Calculated properties

Calculations on an In atom (with a share of the trapped electrons; neighbours O at 2.15, 2.16, 2.17 and 2.39 Å; nearest metal In at 2.96 Å; 2.18 Å from the defect) at an O vacancy holding one H (charge -1; as H on metal; the missing O was bonded to 3 In; nearest metals In at 1.8 Å, In at 2.2 Å, In at 2.2 Å, In at 2.9 Å and In at 3.6 Å) in amorphous In-Ga-Zn oxide (In:Ga:Zn = 10:1:1) with LAK on r2SCAN geometries (remark: such values missed their lab check, which had only other elements; a learned potential made the glass; it may ionize in a larger cell; metals trap two of the electrons, and in HSE06 such forms are almost never as stable as charge +1; the sign means little, as η is near 1) yield a quadrupole coupling C_Q of ¹¹⁵In of -174 MHz and a field-gradient asymmetry η of 0.92.

Calculations on SiC (F4̄3m) (sheared along [110] on (001), cell otherwise free to relax) with DFT-r2SCAN yield a stiffness of the softest long-wavelength acoustic wave (at 24.5% shear strain) of 57.4 GPa.